Simulation summary

a near-interface V_Si at SiO2/4H-SiC(1-100) (in 4H-SiC, d = 3.8 Å from interface 2, site CN = 4 (C)) was studied in DFT-HSE06 (remark: one site in one model; this method missed its lab check), where its effective electron correlation energy, U_eff, of the defect in charge state -2 equals 0.46 eV and its effective electron correlation energy, U_eff, of the defect in charge state -3 equals 0.46 eV.